Computed values

According to DFT (r2SCAN), ordered Hf0.875Zr0.125O2 [P-1, No. 2] has a heat of formation of -3.79 eV/atom.